Computed values

Formula, Symmetry, Case, Theory, Result
wurtzite aluminum nitride, P63mc, "hafnium–sulfur complex (Hf(Al)–S(N)), charge 0, spin 1, about C3v symmetry, nucleus: Al with 3 N at 1.85 to 1.87 Å and 1 S at 2.19 Å, 3.76 Å from the atom with the most spin, mean of 3 alike", r²SCAN on HSE06 geometries, ²⁷Al nuclear quadrupole coupling constant (NQCC) 8.59 MHz; integrated spin magnetization in the atom's Voronoi volume 0.034 electrons
alpha-alumina, -, "rhodium interstitial defect, charge +2, spin 1/2, about Ci symmetry, nucleus: Al with 6 O at 1.80 to 2.10 Å, 2.86 Å from the atom with the most spin, mean of 2 alike", HSE06 hybrid DFT, ²⁷Al nuclear quadrupole coupling constant (NQCC) 2.74 MHz; η_EFG 0.73; integrated spin magnetization in the atom's Voronoi volume -0.002 electrons; Np↑ − Np↓ in the atom's PAW sphere -0.001 electrons